Calculated properties

We ran r2SCAN+U with independent particles and HSE06's gap on CaVO2 [R-3m] (gap: HSE06, wavelength: 589, thickness: 500) and found that its abs. coeff. (589 nm) is 0.00 per μm, its theoretical maximum solar cell efficiency for a film 500 nm thick is 1.5 %, its electronic contribution to the relative permittivity at the independent-particle level is 4.52 and its V-number is 17.6.